DFT results

When a Pt<sub>Zn</sub> center in zinc monoxide (charge -1, spin 1/2, about Cs symmetry, nucleus: Zn with 4 O at 1.95 to 2.02 Å, 3.73 Å from the atom with the most spin) is calculated with DD-PBE0 on HSE06 geometries, the ⁶⁷Zn electric quadrupole coupling e²qQ/h is 9.87 MHz and the net unpaired spin inside the atomic Voronoi polyhedron is 0.007 electrons.